Simulation summary

## rhombohedral Sn$_2$Zn$_3$S$_3$Se$_2$ [R3m, rhombohedral]
r2SCAN meta-GGA results
remark: doubtful: it includes the strain energy of another functional's geometry
enthalpy of formation: -0.59 eV atom⁻¹

## FeAlSi [C2/m]
MACE-MPA-0 (machine-learned potential) results
enthalpy of formation: -0.31 eV atom⁻¹

## CsSrSb [P63/mmc]
DFT (PBEsol) results
enthalpy of formation: -0.72 eV atom⁻¹

## MoGaF6 [Fm-3m]
r2SCAN meta-GGA results
enthalpy of formation: -2.72 eV atom⁻¹

## monoclinic Sr$_2$Ta$_2$O$_7$ [C2/m, monoclinic]
r2SCAN meta-GGA results
enthalpy of formation: -3.25 eV atom⁻¹

## tetragonal Pb$_2$KCuS$_2$F$_2$ [P-4m2, tetragonal]
HSE06 hybrid DFT results
remark: doubtful: it includes the strain energy of another functional's geometry
enthalpy of formation: -1.03 eV atom⁻¹

## rhombohedral TlSbSeTe [R3m, rhombohedral]
r2SCAN meta-GGA results
enthalpy of formation: -0.32 eV atom⁻¹

## Sc2HfPd [P4/mmm]
DFT-LDA results
enthalpy of formation: -0.43 eV atom⁻¹

## rhombohedral Zr$_2$AgGa$_3$ [R-3m, rhombohedral]
HSE06 hybrid DFT results
remark: doubtful: it includes the strain energy of another functional's geometry
enthalpy of formation: -0.46 eV atom⁻¹

## rhombohedral PbInAsSe [R3m, rhombohedral]
LAK results
remark: doubtful: it includes the strain energy of another functional's geometry
enthalpy of formation: -0.39 eV atom⁻¹

## tetragonal CdIn$_2$O$_4$ [P-42m, tetragonal]
DFT (PBEsol) results
enthalpy of formation: -1.24 eV atom⁻¹

## tetragonal SbB$_4$N$_5$ [I-4, tetragonal]
rVV10 results
remark: doubtful: it includes the strain energy of another functional's geometry
enthalpy of formation: -0.18 eV atom⁻¹

## monoclinic FeAu$_2$Ag$_6$ [C2/m, monoclinic]
optPBE-vdW results
remark: doubtful: it includes the strain energy of another functional's geometry
enthalpy of formation: 0.11 eV atom⁻¹

## HgZn3S2Te2 [R3m]
DFT (PBEsol) results
enthalpy of formation: -0.42 eV atom⁻¹

## orthorhombic RbAlS$_2$ [Immm, orthorhombic]
PET-OMat-S+D3(BJ) (machine-learned potential) results
enthalpy of formation: -1.38 eV atom⁻¹

## tetragonal Pb$_4$CdS$_4$Te [I4/m, tetragonal]
mBEEF results
remark: doubtful: it includes the strain energy of another functional's geometry
enthalpy of formation: -0.49 eV atom⁻¹

## SrLaAgZn [Cm]
PET-MAD-S 1.6 (machine-learned potential) results
enthalpy of formation: -0.27 eV atom⁻¹

## orthorhombic MoSi$_2$ [Pnma, orthorhombic]
DFT (PBEsol) results
enthalpy of formation: -0.57 eV atom⁻¹
experiment: MoSi2 (I4/mmm): formation enthalpy = -131.9 kJ/mol (298 K)

## MoCrW [P-4m2]
revTPSS results
remark: doubtful: it includes the strain energy of another functional's geometry
enthalpy of formation: 0.33 eV atom⁻¹

## trigonal Ca$_3$Sc$_3$Si$_2$TaO$_{14}$ [P321, trigonal]
HSE06 hybrid DFT results
enthalpy of formation: -3.34 eV atom⁻¹

## tetragonal FeCo$_5$Cd$_2$ [I4/mmm, tetragonal]
r2SCAN meta-GGA results
enthalpy of formation: 0.12 eV atom⁻¹

## cubic CaLi$_2$Ga [Fm-3m, cubic]
TM results
enthalpy of formation: -0.21 eV atom⁻¹

## monoclinic BaAgBiTe$_3$ [P2$_1$/m, monoclinic]
r2SCAN meta-GGA results
enthalpy of formation: -0.85 eV atom⁻¹

## monoclinic Zr$_3$Ti$_2$VCu$_2$ [C2, monoclinic]
DFT (PBEsol) results
enthalpy of formation: 0.02 eV atom⁻¹

## ZrNi5As [P4/mmm]
HSE06 hybrid DFT results
remark: doubtful: it includes the strain energy of another functional's geometry
enthalpy of formation: -0.37 eV atom⁻¹

## trigonal LaNaSeSO$_8$ [P3m1, trigonal]
SCAN results
remark: doubtful: it includes the strain energy of another functional's geometry
enthalpy of formation: -2.02 eV atom⁻¹

## TaPtSe4 [P2/m]
rev-vdW-DF2 results
enthalpy of formation: -0.46 eV atom⁻¹

## tetragonal SrY$_2$Cl$_8$ [P4/mmm, tetragonal]
HSE06 hybrid DFT results
enthalpy of formation: -2.42 eV atom⁻¹

## trigonal Nb$_3$Cr$_8$Zn [P3m1, trigonal]
SCAN+rVV10 results
remark: doubtful: it includes the strain energy of another functional's geometry
enthalpy of formation: 0.22 eV atom⁻¹

## orthorhombic MgPd$_2$Si$_2$ [Cmcm, orthorhombic]
MACE-MPA-0 (machine-learned potential) results
enthalpy of formation: -0.55 eV atom⁻¹

## tetragonal LaPd$_5$Al$_4$ [P4/mmm, tetragonal]
HSE06 hybrid DFT results
enthalpy of formation: -0.98 eV atom⁻¹

## rhombohedral CdIn$_2$S$_4$ [R3m, rhombohedral]
r2SCAN+D3(BJ) results
enthalpy of formation: -0.75 eV atom⁻¹